Calculations on N on a lattice site adjacent to interstitial F (N_{Si}–F_{i}) in Si (charge 0, C1 but nearly Cs symmetry, local vibrational mode: the 3rd highest of 3) with DFT-r2SCAN yield a wave number within the harmonic approximation of 672 cm⁻¹, a harmonic vibrational frequency (64-site supercell, single k-point) of 665 cm⁻¹, a harmonic vibrational frequency with the defect's ¹⁴N replaced by ¹⁵N of 654 cm⁻¹ and a harmonic frequency with one ²⁸Si atom 1.84 Å from the defect's N replaced by ³⁰Si of 670 cm⁻¹.